{"compound": "Sn2CdAu", "space_group": "No. 164", "method": "r2SCAN+D3(BJ)", "remark": "doubtful: it includes the strain energy of another functional's geometry", "E − E(P-6m2 order, 50% unlike pairs) [meV atom⁻¹]": -53.86}